Simulation summary

quartz (silicon dioxide) in P3_221, pair made of a Sn substitutional on Si and a F substitutional on O, N↑ − N↓ equivalent to 0 μB at q = +1 and 1 μB at q = 0, higher-lying local minimum at q = +1; DD-r²SCAN (remark: it has rearranged away from the named sites; such values missed their lab check); relaxation energy in charge state +1, from the equilibrium geometry of charge state 0 2.13 eV; relaxation energy in charge state 0, from the equilibrium geometry of charge state +1 2.43 eV
ZnO (zinc(II) oxide), Cr substitutional on Zn, net magnetization 2 μB (q = +2), 3 μB (q = +1); r²SCAN (remark: such values missed their lab check); relaxation energy in charge state +2, from the equilibrium geometry of charge state +1 1.01 eV; Huang-Rhys parameter for charge state +2, from the relaxed geometry of charge state +1 24; effective harmonic phonon energy of the q = +2 potential energy curve in the +2/+1 configuration coordinate diagram 38 meV; effective harmonic phonon energy of the q = +1 potential energy curve in the +2/+1 configuration coordinate diagram 36 meV